Calculated properties

SmNaO2 in R-3m; PBEsol; average DOS within approximately ±0.2 eV of the Fermi level 1.603 states/eV per atom; average Fermi velocity 0.509 10⁵ m/s; electron spin polarization in an energy window around E_F 99.84 %; max. atomic spin moment m_s 5.013 Bohr magnetons
C2H6Br2SSe in P2_1/c, at 1.5 GPa; r2SCAN+D3(BJ) (remark: without LO-TO splitting); top zone-centre optical mode 3191 cm-1
NaTlHg2Sb2 in P-3m1; vdW-DF2; Hill-averaged shear modulus G_H 6.44 GPa; E_VRH 17.40 GPa; elastic tensor component C11 45.71 GPa; elastic tensor component C12 27.02 GPa; elastic tensor component C13 9.59 GPa; elastic tensor component C33 18.69 GPa
In3Al2As5 in R-3m; PET-MAD-S 1.6 (machine-learned potential); Hill-averaged shear modulus G_H 34.03 GPa; E_VRH 88.10 GPa; elastic tensor component C11 118.1 GPa; elastic tensor component C12 43.82 GPa; elastic tensor component C13 51.24 GPa; elastic tensor component C33 113.8 GPa
LuHBrI in P3m1; rev-vdW-DF2; V/N 23.0 Å3/atom
ilmenite-type ZnGeO3 in R-3, +3% shear strain between [1-100] and [0001]; LDA; m_e* 0.24 m_e
Hf2NiRh in P4/mmm; PBEsol; average DOS within approximately ±0.2 eV of the Fermi level 0.936 states/eV per atom
Al4W5 in I4/mmm; PBEsol (remark: without LO-TO splitting); top zone-centre optical mode 351 cm-1
Hg7Cu in Cmmm; PET-MAD-S 1.6 (machine-learned potential); formation energy from the elements 0.08 eV per atom
SrMnSi in P4/nmm; PBEsol; incompressibility 34 GPa
YScN2 in C2, +1% biaxial strain in the (010) plane; PBEsol; V/N 13.0 Å3/atom
Sr6Pt2Au in P-31m; LDA (VWN); average DOS within approximately ±0.2 eV of the Fermi level 0.507 states/eV per atom
Zr8MnNi in C2/m, +1.5% uniaxial strain along [010]; r²SCAN; V/N 20.5 Å3/atom
NpSbS in P4/nmm; r²SCAN; V/N 24.8 Å3/atom
C12H12N2Te2 in P-1; LDA; m_e* 1.20 m_e
C22H12S2 in P2_1; PBEsol+D3; harmonic mean of the directional hole effective masses 2.156 m_e
CaAgPb2 in P4/nmm; r²SCAN; formation energy from the elements -0.32 eV per atom
RuPt6Ni in P4/mmm; HISS; magnetic moment per atom 0.83 μB/atom
IrRh6In in P4/mmm, +3% uniaxial strain along [001], other dimensions held; PBEsol; reflectance R at λ = 589 nm 75.99 %; refractive index at 589 nm 2.427; optical extinction coefficient at a wavelength of 589 nm 5.355; refractive index at 193 nm 0.962; optical extinction coefficient at a wavelength of 193 nm 1.799
FeGe2 in P4/mmm, spins alternating (001) planes; AM05 (remark: doubtful: it includes the strain energy of another functional's geometry); energy relative to the ferromagnetically initialized state -0.03 meV per Fe atom
Pb3ZrTiRuO9 in Amm2; HISS; max. atomic spin moment m_s 1.356 Bohr magnetons
CrAs3Se6S2 in C2/m; rev-vdW-DF2; V/N 22.0 Å3/atom
Nb3Pd in Pm-3n; HSE06; formation energy from the elements -0.21 eV per atom
Sr4CuAuSb2 in P4/mmm; vdW-DF3-opt2; V/N 29.5 Å3/atom